DFT results

1. half-Heusler YNiSb: GW (G0W0 from PBE) computed band gap 0.89 eV